First-principles data

At the PET-OMat-S (machine-learned potential) level, tetragonal TiNbMoZn (P4mm) (-2% uniaxial strain along [001]) (remark: without LO-TO splitting) shows a top optical phonon of 266 cm-1.

At the SevenNet-l3i5 (machine-learned potential) level, monoclinic Ga4N2PSb (Cm) (remark: without LO-TO splitting) shows a top optical phonon of 535 cm-1.